Simulation summary

Ga₃In₉Se₉Te₂S (P31m); MACE-MPA-0+D3(BJ) (machine-learned potential); bulk modulus 27 GPa
SnSi₂Ge₃ (Cmc2₁); PET-OMat-S (machine-learned potential); bulk modulus 62 GPa